Task: estimate the rVV10 result for C₄H₉PO₄S [Pc] (+3% [001] uniaxial strain).
Answer: harmonic mean of the directional hole effective masses 1.903 m_0, strain-induced change in total energy 0.313 meV/atom and uniaxial stress (tension positive) 0.382 GPa

Task: estimate the DFT-LDA result for SiC (silicon carbide) [P3m1].
Answer: harmonic mean of the directional hole effective masses 0.584 m_0
In the lab, SiC (phase not stated) shows a hole mass of 1 m_e (mean value).